Computed values

RPBE ΔSCF on r2SCAN+rVV10 geometries run on distorted cubic TaN(100) without adsorbates, surface N atom (bonded to 4 Ta, and to Zn of the adsorbate; 0.2 Å above the adsorbate-free surface's top heavy atom) beside intact adsorbed ZnEt2, surface coverage 0.65 nm⁻² (remark: its lab check passed, but had no case like this; the thin slab distorts; the surface is metastable, as it has a lower form; the slab is probably too thin, so it may be 0.4 eV off) finished: core-level N 1s binding energy (from the Fermi level, calibrated to one measured line) = 397.75 eV, core-level N 1s binding-energy shift (relative to the substrate's own line) = -0.69 eV
PBEsol run on a single Pt adatom on Pt(111) under 1.5% of biaxial tension finished: distance to the nearest Pt atom (at its lowest site) = 2.52 Å, height above the clean surface's outermost atom (at its lowest site) = 1.77 Å, Bader charge (at its lowest site) = -0.05 e, magnitude of its Hirshfeld spin moment (at its lowest site) = 0.00 μB, energy in the hcp hollow less that in the fcc hollow = 0.262 eV